DFT results

Crystal  Theory  Remark  Relative energy of substitutional Pd, referenced to the most stable Pd state there [eV]  E(Pd_Cu + V_Cu pair) − E(most stable Pd state there) [eV]
diffusion of palladium in bulk copper  RPBE  the same calculation in r2SCAN missed its lab check  0.00  0.98